Crystal  Space group  System  Functional  Result
In2Al5P4As3  R3m  neutral vacancy on the In sublattice (V_In) (site 2 of 2), simulation box of 42 atoms  r²SCAN  largest local spin magnetic moment μ_spin 0.443 Bohr magnetons
PtAg  -  (10-11) thin film, ~9 Å thick ({20-21} of the parent hexagonal lattice), outermost Ag replaced by Zn  GGA-PBEsol  workfunction 4.89 eV
KNbO3  Amm2  Ir substituting for Nb, 1 in 6  GGA-PBEsol  substitutional energy 7.66 eV
GaAlSb2  I-42d  (110) surface, 8.7 Å film  HSE  calculated energy gap 1.23 eV